| compound | space group | case | method | remark | result |
|---|---|---|---|---|---|
| alpha-Al2O3 | R-3c | C on Al's site, charge +2, spin 1/2, about C1 symmetry, nucleus: Al with 6 O at 1.83 to 1.97 Å, 1.86 Å from the atom with the most spin | r2SCAN on HSE06 geometries | - | quadrupole coupling constant CQ(²⁷Al) -2.04 MHz; net unpaired spin inside the atomic Voronoi polyhedron -0.007 electrons |
| ReGe2 | C2/m | r2SCAN structure, axes b < c < a | DFT-HSE06 | - | ρλ product (constant mean free path, from the direction-averaged conductivity) 53.5 ×10⁻¹⁶ Ω m² |
| a single Cu adatom on Al(111) | - | - | r2SCAN+rVV10 | this method missed its lab check on barriers | lowest hopping diffusion barrier 0.037 eV; surface exchange barrier 0.555 eV |
| wurtzite ZnO with Be on 25% of the cation sites | - | (0001) film at -1% biaxial strain, one quasi-random Zn36Be12O48 cell | DFT-r2SCAN | not checked against measurements | ε11^S (static, ⊥ c) 8.41; ε33^S (static) 10.25 |
| gaseous SiCl4(PMe3) | - | name: tetrachloro(trimethylphosphine)silicon | ωB97M-V//ωB97X-D3(BJ) | not checked against measurements | vertical ionization potential 9.44 eV; adiabatic ionisation potential (AIP) for forming the cation as weakly bound fragments 7.59 eV; adiabatic electron affinity (AEA) 0.67 eV; vertical electron detachment energy of the anion 1.93 eV |
| gas-phase electron-impact dissociative ionization GaF2(NH2) + e⁻ → F⁺ + GaF(NH2) + 2e⁻ | - | - | ωB97M-V//ωB97X-D3(BJ) | not checked against measurements | thermochemical threshold Eth(0 K) 22.81 eV |
| HfO2 in the polar orthorhombic Pca2_1 phase | - | pinned to the (011) surface mesh of the polar phase at -1% biaxial strain, own lowest-energy film orientation | DFT (LDA) | not checked against measurements | energy referenced to the polar Pca21 film 0.0 meV per formula unit |
| GaN(0001), with three Cl for every four top Ga atoms | - | reaction Ga(hfac)* + Cl* + Hhfac(g) → Ga(hfac)2* + HCl(g) at a top Ga atom (originally bonded to 3 N and 2 Cl), surface unit cell of 1.05 nm² | r2SCAN+rVV10 | not checked against measurements; a state may be metastable; crowded by its periodic images; the polar slab has an unscreened field | reaction energy for uptake of the ligand 2.87 eV |
| NiAl | Pm-3m | step along [011] on the Al-ended (100) surface, unreconstructed, one layer high, from the vicinal (2 -1 1) surface with terraces 4.0 Å wide, second lowest-energy edge termination in PBEsol at midway chemical potentials, whose least coordinated atom is Ni with 8 neighbours, with 1 fewer Al atom per period than the crystal and its terraces would have, for the Ni atom with 12 neighbours within 2.98 Å | DFT-PBEsol | - | outward relaxation perpendicular to the vicinal surface relative to the bulk-terminated position 0.01 Å; mean bond strain with respect to the bulk crystal -0.5 %; εd − EF (occupied states only) -2.18 eV |
| otherwise H-covered 4H-SiC(11-20) | - | reaction C2H4(g) → C2H4* (addition to dangling bonds; one C atom bonds to each site) at two top atoms that surface each other across a trough (bare Si and bare C), 1.07 nm² cell | HSE06-D3(BJ)//r2SCAN+rVV10 | not checked against measurements | reaction energy ΔE, separated reactants → product -3.97 eV |
| AlN (aluminum nitride) | - | nitrogen monovacancy adjacent to a hydrogen interstitial defect (V_N–H_i), charge -1, spin 1/2, about C1 symmetry, nucleus: N with 4 Al at 1.87 to 1.90 Å, 1.9 Å from the atom with the most spin | PBEsol on HSE06 geometries | - | ¹⁴N Fermi contact hyperfine constant 24.1 MHz; axial part b of the ¹⁴N hyperfine interaction (A∥ = a_iso + 2b) 2.38 MHz; e²Qq/h (¹⁴N) -0.10 MHz; net unpaired spin inside the atomic Voronoi polyhedron 0.056 electrons |
| bare (110)-oriented molybdenum surface | - | C atom (bonded to 3 F and C; C-F 1.33 to 1.38 Å, C-C 1.50 Å) of intact adsorbed hexafluoroacetylacetone (enol), areal coverage of 0.89 per square nanometer | RPBE ΔSCF on r2SCAN+rVV10 geometries | not checked against measurements | core-level C 1s binding-energy shift (relative to C bonded to 3 F and C in gaseous Hhfac, 1.34, 1.34, 1.34 and 1.52 Å from its heavy neighbours, after adding the adsorbate-free surface's work function) -2.62 eV |
| gas-phase dissociation FSO3H⁻ (in loosely held pieces) → HOSFO⁻ (as loosely held pieces) + O | - | parent molecule: fluorosulfonic acid | ωB97M-V//ωB97X-D3(BJ) | not checked against measurements | dissociation energy (T = 0 K) 4.30 eV |
| zinc-blende GeSi | F-43m | interstitial H, ordered model, charge +1, no free-carrier scattering, 1e20 defects/cm³ | HSE06 (partly with r2SCAN force constants) + T-matrix and Boltzmann transport | the same calculation in r2SCAN missed its lab check on dopants that give free carriers; the real, disordered material conducts heat much less well; rough, as an atom is too loosely held to be harmonic | phonon thermal conductivity degradation (T = 300 K) 35 %; added lattice thermal resistivity Δ(1/κL) at room temperature 4.1 m K/kW |
| otherwise H-covered Si0.75Ge0.25(001)-2×1, strained to the lattice of Si (−1.0%) | - | reaction B2H6(g) → BH3* + BH3(g) (dissociative adsorption) at the two atoms of one dimer (bare Ge and bare Ge), 2.36 nm² cell | rev-vdW-DF2//r2SCAN+rVV10 | r2SCAN+rVV10 missed its lab check on barriers; one random arrangement of the alloy; the products lie above the transition state; the saddle covers only part of the step | activation barrier from the adsorbed state 0.49 eV; transition state energy with respect to the isolated reactants 0.21 eV; overall reaction barrier, maximum energy rise from any state to a subsequent state, including product desorption 0.98 eV |
| SiO2 on Si(111) | - | Si dangling bond (backed by three Si, a centre of the Pb family) near the interface, 1.1 Å into the Si from interface 1 | HISS | one site in one model; the same calculation in HSE06 failed its lab check | effective correlation energy U_eff at charge state 0 1.16 eV |
| reaction HI* + F* → HF* + I* on Rh(111) | - | - | rev-vdW-DF2 | not checked against measurements | ΔE of reaction with adsorbates at infinite separation -1.82 eV |
| amorphous SiBCN containing 8 atomic percent hydrogen (modeled as Si28B24N54C8H10) | - | reaction Si-C + H2 → Si-H + H-C of one molecule with one Si-C bond, site selected as typical, Si–C distance 1.9 Å, first shell of 3 N and 1 C for the attacked Si, 2 B and 2 Si for the leaving C, Si–C–neighbor angles 99°, 107°, 119° | PBE0-D3(BJ) on r2SCAN+rVV10 geometries | the glass is a bond-switching model; this glass's gap and easiest reactions may be those of defects | calculated gamma-point energy gap of the simulation cell before exposure to the molecule 4.09 eV; calculated Γ–Γ gap of the periodic cell at the reactant-complex geometry 4.09 eV; calculated transition-state band gap at Γ 4.09 eV; calculated Eg (supercell, Γ, product state) 4.06 eV |
| GeS2 in non-crystalline form | - | reaction Ge-S + H2O → Ge-OH + H-S of one molecule with one Ge-S bond, mean of representative bonds, n = 3 | r2SCAN+rVV10 | barely checked against measurements; a learned potential made the glass; probably about 0.2 eV too low, to judge by coupled cluster on molecules; a higher saddle may lie on the way; at some sites a higher saddle may lie on the way | transition state energy ETS (referenced to the free gas and pristine glass) 0.74 eV |
| a Si dangling bond (backed by two Si and one O) near the interface of HfSiO4 on Si(001) | - | 0.6 Å into the Si from interface 2, the lower (001) face of Si against HfSiO4, total charge +1, reaction: Si-H + H in a bond of the channel → bare Si + H2 | DFT-r2SCAN | one path at one site in one model; only H's modes are counted; the same calculation in HSE06 missed its lab check | vibrational zero-point term in the forward activation barrier for ¹H -0.136 eV; ΔE_ZPE‡ (forward, D) -0.096 eV; zero-point energy correction to the reverse barrier for hydrogen -0.100 eV; ZPE correction to the reverse activation energy (D) -0.071 eV; zero-point energy contribution to ΔE of reaction, with hydrogen -0.035 eV; change in reaction energy due to zero-point energy, deuterated -0.025 eV |
| amorphous In-Ga-Zn oxide (In:Ga:Zn = 5:1:6) | - | In atom (neighbours O at 2.08, 2.10, 2.12, 2.17 and 2.18 Å; nearest metal In at 3.09 Å; 4.69 Å from the defect) at an O vacancy (charge +1; the missing O was bonded to 4 Zn; nearest metals Zn at 1.8 Å, Zn at 1.8 Å, Zn at 1.9 Å, Zn at 2.1 Å and Ga at 3.4 Å) | DFT-r2SCAN | a learned potential made the glass; it may ionize in a larger cell; this form is never the stable one in HSE06 | s-orbital spin population in the atom's PAW sphere 0.004 electrons; p spin population ρp inside the atom's PAW sphere 0.003 electrons; local d spin magnetization in the PAW sphere 0.001 electrons |
| a-InGaZnO4 obtained at a quenching rate of 3 K ps⁻¹ | - | O atom (bonded to 1 In, 1 Ga and 1 Zn; 3.18 Å from the defect) at an O vacancy holding one H (charge +1; as H on metal; the missing O was bonded to 3 In and 1 Zn; nearest metals In at 2.1 Å, In at 2.1 Å, In at 2.5 Å, Zn at 2.7 Å and Ga at 3.1 Å) | DFT-r2SCAN | not checked against measurements; a learned potential made the glass; without the cell's charged background, about 0.2 eV higher per unit of positive charge; with the core hole its sign may differ | O 1s binding energy shift in the initial-state approximation, relative to the O mean in the pristine film -0.14 eV; O 1s binding energy shift without final-state effects, relative to the same atom in the absence of the defect 0.01 eV |
| F_O defect in a-In-Ga-Zn-O with a cation ratio of In:Ga:Zn = 1:2:1 | - | 3-fold O site, pre-defect bonds to Ga of 1.88/1.93/1.98 Å | DD-PBE0 | a learned potential made the glass; not checked against measurements; one site in one model | energy of the oxygen vacancy filling reaction with half a molecule of F2 (defect charge 0 unfilled and +1 filled, Fermi level at the conduction band minimum, negative if favoured) -4.42 eV; energy of the oxygen vacancy filling reaction with half a molecule of F2 (defect charge +2 unfilled and +1 filled, Fermi level at the conduction band minimum, negative if favoured) -4.78 eV |
| cyclo[C(CH2CH3)(SiI)CHCHCHCH](ad) → C2H5C5H4(ad) + SiI(ad) reaction on the Ni termination of δ-Ni2Si(100) (unit cell with b < a < c) | - | - | optB88-vdW//rev-vdW-DF2 | not checked against measurements; a bond is so stretched that an adsorbate may be little more than its pieces | ΔE of reaction with adsorbates at infinite separation -0.45 eV |
| outward diffusion of S at the Al-terminated RuAl(100) surface | - | 1.4 S atoms/nm², from its most stable site 2.15 to 4.3 Å deep to that up to 2.15 Å deep | BEEF-vdW + harmonic transition-state theory on rescaled rev-vdW-DF2 geometries and vibrations | not checked against measurements; the saddle leads to a state with a displaced host atom | decimal logarithm of the rate constant k in reciprocal seconds at 200 °C 6.0; decimal logarithm of the rate constant k in reciprocal seconds at 300 °C 7.2; decimal logarithm of the rate constant k in reciprocal seconds at 400 °C 8.1 |
| RuSi (ruthenium monosilicide) | #221 | brittle cleavage parallel to the (100) crystallographic plane, split across an interplanar gap of 1.46 Å, exposing ruthenium on one face and silicon on the opposite face | r2SCAN+rVV10 on r2SCAN geometries | not checked against measurements; r2SCAN probably overstates the clean faces' magnetism | relaxed work of separation W_sep in the 1×1 surface cell (both surfaces combined) 6.80 J/m^2; sum of the unrelaxed surface energies of the two cleavage faces (γ1 + γ2) 7.35 J/m^2; critical stress σc for rigid cleavage, estimated at the r²SCAN peak-stress opening 44.1 GPa |
| wurtzite GaN alloyed with Y at 25% of the cation sites | - | unstressed, disorder represented by a single Ga36Y12N48 quasirandom cell | DFT-PBEsol | not checked against measurements | a lattice parameter 3.342 Å; c 5.268 Å |
| single Li adatom on free-standing pristine monolayer 1H-WSe2 under 4% biaxial tensile strain | - | - | r2SCAN+rVV10 | this method missed its lab check | E_ads at the most favorable site, referenced to the isolated atom, positive for binding 1.82 eV; saddle-point energy for permeation relative to the free atom 0.63 eV; adsorption energy at the most stable site relative to bulk Li, negative if more stable than the bulk -0.20 eV; ETS for penetration vs. bulk Li 2.25 eV |
| gaseous Zr(NH2)2(NMe2)2 | - | name: diamidobis(dimethylamido)zirconium | ωB97X-D3(BJ) | - | stockholder (Hirshfeld) charge on Zr 0.70 e; partial charge carried by each NH₂ moiety in the Hirshfeld scheme -0.20 e; Hirshfeld partial charge on each N(CH3)2 ligand -0.15 e |
| cyclo[CH(SiCl2)CHCHCHCH] adsorbed on Si-terminated HfSi(210) (axes b < c < a) | - | - | rev-vdW-DF2 | - | q_ads (Bader) -0.86 e; adsorption-induced work function shift Δφ for a surface area of 1.07 nm² per adsorbate -0.17 eV; highest harmonic vibrational frequency of the adsorbate 3136 cm⁻¹ |
| O2 on fluorinated r-SnO2(110) with terminal and bridging F densities of 4.7 and 4.7 nm⁻² | - | intact molecule, surface coverage 0.78 nm^-2 | r2SCAN+rVV10 | the gap nearly closes, so it's sensitive to the cell and method | deformation energy of the substrate 0.00 eV; molecular deformation energy on adsorption 0.00 eV; interaction energy between the deformed adsorbate and the deformed surface -0.16 eV; E_ads,nl (nonlocal dispersion part of the adsorption energy) -0.09 eV; ΔZPE of adsorption 0.01 eV; highest harmonic wavenumber of the adsorbate 1561 cm⁻¹ |
| NbCl5 on α-quartz SiO2(0001) with 9.7 geminal silanols per nm² | - | intact molecule, surface coverage 0.70 nm^-2 | r2SCAN+rVV10 | - | deformation energy of the substrate 0.37 eV; molecular deformation energy on adsorption 0.40 eV; interaction energy between the deformed adsorbate and the deformed surface -1.72 eV; E_ads,nl (nonlocal dispersion part of the adsorption energy) -0.44 eV; ΔZPE of adsorption 0.02 eV; highest harmonic wavenumber of the adsorbate 422 cm⁻¹ |